Simulation summary

With r2SCAN+rVV10, we obtain for Rb2K3CuAs2 (P63/mmc) a calculated band gap of 0.46 eV.

With r2SCAN, we obtain for rhombohedral Y4CuZn2Ga (No. 166) a bulk modulus of 68 GPa.

Calculations on hexagonal Sc6FeSb2 (No. 189) with r2SCAN yield a plasma frequency of 1.77 eV, a rms Fermi velocity of 2.04 ×10⁵ m/s, a resistivity times mean free path of 34.7 ×10⁻¹⁶ Ω m², a lowest plasma frequency of 1.69 eV, a highest plasma frequency of 1.93 eV and a resistivity times mean free path along best axis of 29.2 ×10⁻¹⁶ Ω m².

Calculations on orthorhombic ReIr2 (No. 63) with r2SCAN yield an interband ε2 (0.5 eV) of 56, an interband ε2 (0.75 eV) of 42, an interband ε2 (1 eV) of 43, an interband ε2 (1.25 eV) of 48, an interband ε2 (1.5 eV) of 52 and an interband ε2 (2 eV) of 35.